DFT results

LaNi$_2$P$_2$ (I4/mmm, no. 139)
functional: r2SCAN meta-GGA
formation energy from the elements: -1.06 eV atom⁻¹

WTe$_3$O$_{12}$ (P-1, no. 2)
functional: derived from HSE06, and from the study of self-trapping (r²SCAN+rVV10, with the carrier's self-interaction removed), with any spin-orbit correction
calculated conduction band minimum relative to the small hole polaron level, with any spin-orbit correction to E$_g$: 1.84 eV

Ta2N (P-31m), (11-21) surface
functional: r2SCAN meta-GGA
r²SCAN adsorption energy of H: -1.30 eV
adsorption energy of OH calculated with the r²SCAN functional: -2.225 eV
E$_{ads}$(H) − E$_{ads}$(OH) (r²SCAN): 0.92 eV

Hf$_5$ZrN$_5$ (C2/m, no. 12), gallium dissolved at low concentration
functional: r2SCAN meta-GGA
ΔH$_{sol}$(Ga): 2.73 eV
solution enthalpy ΔH$_{sol}$ of Ga at the solid solubility limit: 3.80 eV
lattice volume change per dissolved gallium atom: 0.7 Å³

MgGaAlO4 (P4122), Al vacancy
functional: the study of a defect (r²SCAN, against HSE06's band edges, with one trapped carrier's self-interaction removed)
energy of formation of the defect with the Fermi energy at the gap centre, in the growth limit that favours it: 4.44 eV

1T-NbTe2 (P-3m1)
functional: r²SCAN+rVV10
B$_0$: 33 GPa

HfNi2Ir (P4/mmm)
functional: r2SCAN meta-GGA
D$_{calc}$: 14.86 g/cm3
formation energy with respect to competing phases: -2 meV atom⁻¹
E$_{coh}$ per atom: 6.32 eV atom⁻¹
total density of states (TDOS) at E$_F$: 0.65 per eV per atom

Mg$_3$TiIn$_8$Sn$_4$As$_{16}$ (I-4m2, no. 119)
functional: HSE06 hybrid DFT
calculated E$_g$: 0.50 eV